Crystal	Space group	Case	Functional	Remark	Result
orthorhombic W4V8Zr4C7N	No. 42	-	DFT-r2SCAN	-	volume per atom 12.3 Å³ per atom
trigonal Ag7Pd2	No. 162	-	DFT-r2SCAN	doubtful	DOS within ~0.2 eV of EF 0.320 states/eV per atom
hexagonal ordered TiPdIn0.5Ga0.5	No. 187	neutral In-site vacancy (V_In), 36-atom supercell	HISS	-	DOS within ~0.4 eV of EF 0.425 states/eV per atom
rhombohedral Cd7Se6Te	No. 160	neutral Se-site vacancy (V_Se) (site 6 of 6), vs. pure elements, 42 atoms/cell	DFT-HSE06	doubtful: it includes the strain energy of another functional's geometry	defect formation enthalpy ΔHf 3.07 eV
orthorhombic Au2CsAs	No. 63	-	DFT-PBEsol	-	volume per atom 32.5 Å³ per atom
hexagonal Ni3SrSi2	No. 194	neutral Sr-site vacancy (V_Sr), vs. pure elements, 36 atoms/cell	r2SCAN+rVV10	-	defect formation enthalpy ΔHf 3.46 eV
monoclinic Pd2Ca5 (001)	No. 15	11.3 Å thick film	r2SCAN+D3(BJ)-ATM	-	DOS within ~0.2 eV of EF 0.591 states/eV per atom
orthorhombic CeSI (001)	No. 61	7.4 Å thick film	CHGNet 0.3.0 (machine-learned potential)	-	specific surface energy 0.28 J m⁻²